Computed values

Formula	Case	Functional	Remark	Log10 of the rate constant of the reaction from the adsorbed state in s⁻¹ (250 °C)
hydroxylated monoclinic HfO₂(-111) surface with 2.3 terminal and 2.3 bridging OH groups per nm²	reaction OH* + BuSH → SBu* + H2O (BuSH = butanethiol), 1.31 nm² cell, gas at 10 Pa	transition-state theory on rev-vdW-DF2//r²SCAN+rVV10	this method missed its lab check on sticking probabilities; a lower path may exist; with estimated vibrations	10.0